Computed values

r²SCAN gives M-type ErTaO4 a bulk modulus B0 of 173 GPa.